Simulation summary

Crystal, Space group, System, Theory, Remark, Result
"β-Si3N4(0001) with 6.0 NH2 and 6.0 NH per nm², then modified (added HCl: 0.7 per nm²)", -, "recoil ejection of Cl from the surface, kick along the outward normal to the Cl atom, which has no covalent bonds to the surface and is outermost, 1.50 nm² cell at 0 K, one trajectory after a recoil of 5.736 eV", r²SCAN molecular dynamics, -, gain in potential energy (at 10.3 fs) 0.22 eV; gain in potential energy (at 19.3 fs) 0.60 eV; gain in potential energy (at 28.3 fs) 0.99 eV; gain in potential energy (at 38.8 fs) 1.36 eV; gain in potential energy (at 49.3 fs) 1.66 eV
cubic Y₂O₃, -, "oxygen vacancy defect, charge +1, spin 1/2, about C1 symmetry, nucleus: O with 4 Y at 2.21 to 2.37 Å, 2.21 Å from the atom with the most spin", HSE06, -, isotropic ¹⁷O hyperfine coupling a -11.3 MHz; axial ¹⁷O hyperfine coupling b (A∥ = a + 2b) -3.04 MHz; quadrupole coupling eQVzz/h of ¹⁷O 0.84 MHz; field-gradient asymmetry η 0.51; net spin on the atom (in its Voronoi cell) 0.048 electrons; net s spin on the atom (in its PAW sphere) 0.001 electrons
Si2N2O, Cmc21, "O on N's site next to a vacancy of Si, charge 0, spin 1/2, about C1 symmetry, nucleus: Si with 1 O at 1.62 Å and 3 N at 1.70 to 1.89 Å, 3.08 Å from the atom with the most spin", PBEsol on HSE06 geometries, the isotropic part lacks core polarization, isotropic ²⁹Si hyperfine coupling a -30.3 MHz; axial ²⁹Si hyperfine coupling b (A∥ = a + 2b) -3.41 MHz
reaction Sc(acac)3(g) + 6 Al(CH3)3(g) → Al3Sc(s) + 3 Al(acac)(CH3)2(g) + 4 CH3CCH(g) + 10 H2(g), -, acac: acetylacetonate, r²SCAN+rVV10//rev-vdW-DF2, "this method missed its lab check, putting depositions too far uphill", electronic reaction energy 10.44 eV; reaction free energy with each gas at 1 bar (200 °C) 4.04 eV; reaction free energy with each gas at 1 bar (300 °C) 3.04 eV; reaction free energy with each gas at 1 bar (400 °C) 2.03 eV
(2×2)-O_fcc/Ir(111) at θ_O = 0.25, -, "Si atom (bonded to N and 3 C; one of 2 alike) of intact adsorbed SiMe3(NHSiMe3), surface coverage 0.98 nm⁻²", PBEsol ΔSCF on r²SCAN+rVV10 geometries, not checked against measurements, "core-level Si 2p3/2 binding-energy shift (relative to Si bonded to N and 3 C in gaseous SiMe3(NHSiMe3), after adding the adsorbate-free surface's work function) -0.42 eV"
Si, Fd-3m, "ordered alloy with Ti on 1 of 16 Si sites, neutral Si15Ti cell of symmetry F-43m, in shear on (111) along [11-2], other stresses relaxed", r2SCAN, -, distance between the Si-Si neighbours that the load stretches most (at 0% shear strain) 2.352 Å; distance between the Si-Si neighbours that the load stretches most (at 1.4% shear strain) 2.355 Å; distance between the Si-Si neighbours that the load stretches most (at 3.5% shear strain) 2.361 Å; distance between the Si-Si neighbours that the load stretches most (at 7% shear strain) 2.372 Å; distance between the Si-Si neighbours that the load stretches most (at 10.5% shear strain) 2.384 Å; distance between the Si-Si neighbours that the load stretches most (at 14% shear strain) 2.397 Å
OH⁻-induced splitting of Si(OH)₂F-OSiH₃ (SiO₂ model cluster) at its Si–O bond under aqueous conditions, -, "no further explicit waters, etchant at 1 mol/L, associative path", ωB97M-V/C-PCM//B3LYP-D4, "this method missed its lab check; the change with temperature is unreliable; with so few waters the separated reactants lie too high, so the etchant seems too reactive", "log10 of the Eyring rate per bond in s⁻¹ (80 °C, 1 mol/L of etchant) 5.5"
"loss of one H atom from adsorbed CHNH₂ to the Al/Co-terminated CoAl(110) surface, leaving CNH₂* and H*", -, -, harmonic transition-state theory on optB88-vdW//rev-vdW-DF2, the same calculation in rev-vdW-DF2 missed its lab check on barriers; the saddle is mainly another motion than the bond's breaking, "log10 of the forward rate constant in s⁻¹ (200 °C) 11.6; log10 of the forward rate constant in s⁻¹ (300 °C) 11.9; log10 of the forward rate constant in s⁻¹ (400 °C) 12.1; log10 of the backward rate constant in s⁻¹ (300 °C, per site at unit coverages) 1.3"